PdNi (P3̄m1)
functional: PET-OMat-S (machine-learned potential)
C44: 39.53 GPa
Poisson's ratio (Voigt–Reuss–Hill average): 0.369
polycrystalline P-wave velocity: 4.860 km s⁻¹
speed of sound (shear waves, polycrystal): 2.216 km s⁻¹
θD from elastic constants: 314.1 K

wurtz-stannite Li₂CdSnS₄, (001) plane strained biaxially by +3.6%
functional: GGA-PBEsol
remark: without LO-TO splitting
top zone-centre optical mode: 371 cm^-1

BiTaSe₄ (I4₁/amd)
functional: r²SCAN
theoretical bandgap energy: 2.8 eV

Mo₄S₃Se₅ (P3m1), ordered P3m1 structure with 25% unlike-atom pairs
functional: PET-MAD-S 1.6+D3(BJ) (machine-learned potential)
volume per atom: 20 Å³/atom